First-principles data

formula; space group; theory; calculated Eg (direct) [eV]; calculated E_gap with SO coupling [eV]
BaRbPSe₄; P2₁/m; HSE06; 2.33; 2.32